DFT results

According to HSE06, Cu on Zn's site next to S on O's site in wurtzite ZnO in P63mc (in its lowest form at each charge) (remark: a charge isn't stable at this strain; not checked against measurements) has a ΔE$_f$ (q = +1, E$_F$ = E$_{VBM}$) at a hydrostatic volume change ΔV/V$_0$ = +1.5% of -166 meV, a strain-induced shift in formation energy under -2% in-plane biaxial strain on (001), q = +1, E$_F$ = E$_{VBM}$ of 308 meV, a strain-induced shift in formation energy under +2% in-plane biaxial strain on (001), q = +1, E$_F$ = E$_{VBM}$ of -308 meV and a ΔE$_{form}$ (-1% strain, uniaxial stress ∥ [100], q = +1, E$_F$ at VBM, most stable orientation) of 44 meV.
According to HSE06, the point defect Tc$_\text{In}$ in cubic indium(III) phosphide in F-43m, cubic (ground-state configuration in each charge state) has a ΔE$_f$ (q = +2, E$_F$ = E$_{VBM}$) at a hydrostatic volume change ΔV/V$_0$ = +1.5% of 48 meV and a ΔE$_f$ (q = +2, E$_F$ = E$_{VBM}$) at +1% strain under uniaxial stress along [110] of 78 meV.